Simulation summary

Crystal & Case & Theory & Remark & ⁹⁹Tc nuclear quadrupole coupling constant (NQCC), eQV_zz/h [MHz] \\
\hline
zincite (zinc monoxide) & technetium atom occupying a zinc lattice site, charge +1, spin 2, about Cs symmetry, nucleus: Tc with 5 O at 2.05 to 2.19 Å, part of the defect and with the most spin & r²SCAN on HSE06 geometries & not checked against measurements & -21.4 \\